## gas-phase oxidative addition Ru(dmbd)(CO)2 + SiH4 → RuH(SiH3)(dmbd)(CO)2, dmbd: 2,3-dimethylbutadiene
ωB97M-V//ωB97X-D3(BJ) results
remark: this method missed its lab check on transition metals' reaction enthalpies; the bond is only partly broken in the product
ΔH_rxn at 298 K: -112.9 kJ/mol
free enthalpy of reaction ΔrG at 100 °C and 1 bar: -52.4 kJ/mol
free enthalpy of reaction ΔrG at 200 °C and 1 bar: -36.5 kJ/mol
free enthalpy of reaction ΔrG at 300 °C and 1 bar: -20.8 kJ/mol
free enthalpy of reaction ΔrG at 400 °C and 1 bar: -5.4 kJ/mol

## gas-phase reaction TiCp2Me2 + SiH4 → TiCp2HMe + SiH3Me
CCSD(T)//PBE0-D3(BJ) results
remark: not checked against measurements
enthalpy of reaction at 298 K: -26.3 kJ/mol

## gas-phase reaction MoOF4 + Si(OCH3)(OSiH3)3 → MoO(CH3O)F3 + SiF(OSiH3)3, second reactant: a molecular model of a methoxy group; surface modeled: silica
ωB97M-V//ωB97X-D3(BJ) results
remark: not checked against measurements
ΔH_rxn at 298 K: -37.6 kJ/mol
free enthalpy of reaction ΔrG at 100 °C and 1 bar: -40.0 kJ/mol
free enthalpy of reaction ΔrG at 200 °C and 1 bar: -40.9 kJ/mol
free enthalpy of reaction ΔrG at 300 °C and 1 bar: -41.8 kJ/mol
free enthalpy of reaction ΔrG at 400 °C and 1 bar: -42.8 kJ/mol

## gas-phase reaction Rh(EtCp)(cod) → Rh(EtCp) + cod, cod: 1,5-cyclooctadiene
r2SCAN-D4//PBE0-D3(BJ) results
remark: not checked against measurements
enthalpy of reaction at 298 K: 386.2 kJ/mol

## the gas-phase reaction Al(Me-amd)Cl2 → Al(CH3)Cl2 + CH3NCNCH3, Me-amd: N,N'-dimethylacetamidinate
r2SCAN+rVV10//PBE0-D3(BJ) results
remark: not checked against measurements
enthalpy of reaction at 298 K: 281.2 kJ/mol

## gas-phase reaction Al(iPr-amd)(C2H5)2 → Al(C2H5)2 + iPr-amd, iPr-amd: N,N'-diisopropylacetamidinate
ωB97M(2)//PBE0-D3(BJ) results
remark: not checked against measurements
enthalpy of reaction at 298 K: 519.2 kJ/mol

## gas-phase reaction ZnH(tBu) → ZnH2 + Me2C=CH2
ωB97M(2)//PBE0-D3(BJ) results
remark: not checked against measurements
enthalpy of reaction at 298 K: 75.0 kJ/mol

## gas-phase reaction (CH3)3CNH2 → CH3C(CH2)CH3 + NH3
ωB97M-V//PBE0-D3(BJ) results
remark: not checked against measurements
enthalpy of reaction at 298 K: 60.8 kJ/mol

## gas-phase reaction Ta(NEt)(OiPr)3 → Ta(NEt)(OH)(OiPr)2 + propene
r2SCAN-D4//PBE0-D3(BJ) results
remark: not checked against measurements
enthalpy of reaction at 298 K: 76.5 kJ/mol

## the gas-phase reaction Te(OEt)2 + NH3 → Te(NH2)(OEt) + EtOH
CCSD(T)//PBE0-D3(BJ) results
remark: not checked against measurements
enthalpy of reaction at 298 K: 11.0 kJ/mol

## the gas-phase ligand exchange CuI + AlCl3 → CuCl + AlCl2I
r2SCAN-D4//ωB97X-D3(BJ) results
remark: not checked against measurements
ΔH_rxn at 298 K: 55.1 kJ/mol

## gas-phase conversion of BBr₃ to BBr₂OCHO via protonolysis by HCOOH with release of HBr
PW6B95-D3(BJ)//ωB97X-D3(BJ) results
ΔH_rxn at 298 K: -24.0 kJ/mol

## gas-phase reaction Ni(CH2CHCH2)Cp → NiHCp + CH2CCH2
rev-vdW-DF2//PBE0-D3(BJ) results
remark: not checked against measurements
enthalpy of reaction at 298 K: 309.1 kJ/mol

## gas-phase conversion of MoO₂I₂ to MoO₂(HCOO)I via protonolysis by HCOOH with release of HI
r2SCAN-D4//ωB97X-D3(BJ) results
remark: the same calculation in ωB97M-V missed its lab check on transition metals' reaction enthalpies
ΔH_rxn at 298 K: 25.6 kJ/mol

## gas-phase reaction Ru(Me-amd)2(CO)2 → RuH(Me-amd)(CO)2 + CH3NC(CH3)NCH2, Me-amd: N,N'-dimethylacetamidinate
optB88-vdW//PBE0-D3(BJ) results
remark: not checked against measurements
enthalpy of reaction at 298 K: 197.7 kJ/mol

## gas-phase conversion of Ga(CH₃)₃ to Ga(CH₃)₂Cl via protonolysis by HCl with release of CH₄
CCSD(T)//ωB97X-D3(BJ) results
ΔH_rxn at 298 K: -147.8 kJ/mol